First-principles data

We ran DFT (r2SCAN) on Cr2FeAl (space group Pmmm, No. 47) (+2.4% biaxial strain in the (001) plane) and found that its N(E) within ~0.2 eV of E_F is 0.626 states/eV per atom, its Fermi-surface average of v_F is 2.593 10⁵ m/s, its spin polarization around the Fermi energy is -62.69 %, its maximum site-projected spin moment is 2.776 μB, its E(ε) − E(0) is 19.19 meV/atom and its average in-plane stress (tensile positive) is 1.777 GPa.